Computed values

crystal & symmetry & system & functional & remark & result \\
\hline
Al$_{2}$Ga$_{3}$NP$_{4}$ & C2, No. 5 & - & MACE-MPA-0+D3(BJ) (machine-learned potential) & - & formation energy -0.5 eV per atom \\
Ca$_{8}$Mg$_{5}$Zn & Cmmm, No. 65 & - & GAM & doubtful: it includes the strain energy of another functional's geometry & enthalpy of mixing ΔH$_{mix}$ from the I4/mmm end members Ca$_{4}$Mg$_{3}$ and Ca$_{4}$Zn$_{3}$ -2.428 meV/atom \\
(11-20) Fe$_{2}$Co$_{2}$Ni surface & R3m, No. 160 & 4.9 Å film & r²SCAN & - & net magnetic moment μ 2.1 μB/atom \\
chalcopyrite cadmium tin phosphide & I-42d, No. 122 & point defect Ta$_{\mathrm{Sn}}$, 1 in 8 & Hartree-Fock & - & total magnetization of the cell 1 Bohr magnetons; maximum local spin moment 0.781 Bohr magnetons \\
(11-20) Ni$_{2}$CuAl$_{2}$ surface & P3m1, No. 156 & 5.9 Å film & PBEsol & - & work function φ 4.7 eV \\
Ag3SF2 & C2/m & P substituting for S, 1 in 5 & r²SCAN & doubtful: it includes the strain energy of another functional's geometry & ΔE$_{sub}$ 0.8 eV \\
Y$_{2}$FeZnC & P4/mmm, No. 123 & - & GAM & - & density of electronic states g(E) within roughly 0.4 eV on either side of the Fermi level 0.540 states/eV per atom \\
VSnO$_{2}$ & R-3m, No. 166 & - & PBEsol+DMFT & - & calculated bandgap energy 0.0 eV \\